DFT results

Compound	Theory	Result
Cu Σ5(310) GB with interstitial S (site 1) and substitutional S (compressed site)	PET-MAD (a learned potential)	segregation energy per defect -0.879 eV; boundary energy -0.45 J/m²; excess volume 1.86 Å
a (10-11) grain boundary in Ru with its roomy atom taken out and its tight atom taken out, in a 2-fold cell	r²SCAN	segregation energy per defect -0.398 eV; excess volume 0.730 Å; specific resistance 0.8623 fΩ m²
Ru (21$\bar{3}$0) GB + 2 C (interstitial, sites 1 and 2)	PET-MAD (a learned potential)	segregation energy per defect -0.914 eV; boundary energy 0.547 J/m²; excess volume 0.498 Å
Σ3(112) grain boundary in Cu with C in hole 1 and C in hole 3 and its roomy atom taken out and its tight atom taken out	PET-MAD (a learned potential)	segregation energy per defect -0.418 eV; boundary energy 1.37 J/m²; excess volume 1.40 Å
(10-13) grain boundary in Ru, second form, with S for its roomy atom and C for its tight atom	PET-MAD (a learned potential)	segregation energy per defect -0.108 eV; boundary energy 0.761 J/m²; excess volume 1.17 Å
O-doped Ru (11$\bar{2}$2) GB (interstitial site 2)	PET-MAD (a learned potential)	segregation energy per defect -0.202 eV; boundary energy 0.399 J/m²; excess volume 0.434 Å
Ru (10$\bar{1}$3) GB with S at both interstitial site 2 and the large-volume substitutional site	PET-MAD (a learned potential)	segregation energy per defect -0.458 eV; boundary energy -0.0361 J/m²; excess volume 1.30 Å
Σ7 (123) boundary in molybdenum with carbon occupying interstitial position 2	PET-MAD (a learned potential)	segregation energy per defect -1.54 eV; boundary energy 0.41 J/m²; excess volume 0.245 Å
a Σ27(115) grain boundary in Cu with its tight atom taken out, in a 2-fold cell	PET-MAD (a learned potential)	segregation energy per defect -0.458 eV; boundary energy 1.13 J/m²; excess volume 0.311 Å
Mo Σ3(112) GB (2× supercell) with both interstitial O (site 2) and substitutional O (compressed site)	PET-MAD (a learned potential)	segregation energy per defect -1.94 eV; boundary energy -1.97 J/m²; excess volume 0.676 Å